First-principles data

DFT (r2SCAN) run on Sr2VO3 (space group P-3m1, #164) (remark: not the ground state) finished: volume = 14 Å³/atom